## reaction Ir(C2H4)2(Cp)* → Ir(C2H4)2* + (Cp)* on Ir(211)
rev-vdW-DF2 results
remark: the saddle has no imaginary mode on a rigid slab; it probably has a faster way to split
d(Ir–C) at the transition state for the bond being cleaved: 2.44 angstrom
net Bader charge of the adsorbate at the transition state: -0.32 e
ΔE$_{ZPE}$‡ for the forward reaction: -0.02 eV